Calculated properties

We ran PBEsol on HSE06 geometries on the (Li(Zn)–V(Zn)) defect complex in ZnO (charge state -2, total spin 1/2, approximate point group C1) and found that its total lithium spin population is 0.00 electrons, its total oxygen spin population is 0.91 electrons and its total zinc spin population is 0.09 electrons.